## Cl⁻ formation from gaseous MoClBr4 by electron-induced ion-pair dissociation, leaving MoBr4⁺
ωB97M-V//ωB97X-D3(BJ) results
remark: not checked against measurements
thermochemical reaction threshold ΔE(0 K): 6.71 eV

## gas-phase dissociative ionization e⁻ + BMe2(NMe2) → BMe2 + NMe2⁺ + 2 e⁻
r²SCAN-D4//ωB97X-D3(BJ) results
remark: not checked against measurements; a ground state's spin is unsure; the ion is taken intact, though it has a lower isomer
thermochemical reaction threshold ΔE(0 K): 13.49 eV

## the gas-phase dissociative ionization e⁻ + MoCpCl(CO)2 → MoCpCl(CO) + CO⁺ + 2 e⁻
B2GP-PLYP-D3(BJ)//ωB97X-D3(BJ) results
remark: not checked against measurements; a ground state's spin is unsure
thermochemical reaction threshold ΔE(0 K): 15.81 eV

## gas-phase dissociative electron attachment e⁻ + GeCl3(OEt) → GeCl2(OEt) + Cl⁻
PBE0-D3(BJ)//ωB97X-D3(BJ) results
remark: not checked against measurements
thermochemical reaction threshold ΔE(0 K): 0.30 eV

## gas-phase dissociative ionization e⁻ + Sn(OH)(acac) → Sn(OH) + acac⁺ (rearranged) + 2 e⁻, acac: acetylacetonato
ωB97M-V//ωB97X-D3(BJ) results
remark: not checked against measurements
thermochemical reaction threshold ΔE(0 K): 12.20 eV

## the gas-phase dissociative ionization e⁻ + Ga(CH2Ph)Cl2 → GaCl2⁺ + CH2Ph + 2 e⁻
PBE0-D3(BJ)//ωB97X-D3(BJ) results
remark: not checked against measurements
thermochemical reaction threshold ΔE(0 K): 10.73 eV

## gas-phase dissociative electron attachment e⁻ + Pt(CO)2(CNMe) → Pt(CO)(CNMe)⁻ + CO, CNMe: methyl isocyanide
B2GP-PLYP-D3(BJ)//ωB97X-D3(BJ) results
remark: not checked against measurements
thermochemical reaction threshold ΔE(0 K): 0.33 eV

## gas-phase dissociative ionization e⁻ + AlH(OiPr) → AlH⁺ + OiPr + 2 e⁻
CCSD(T)//ωB97X-D3(BJ) results
remark: not checked against measurements
thermochemical reaction threshold ΔE(0 K): 11.81 eV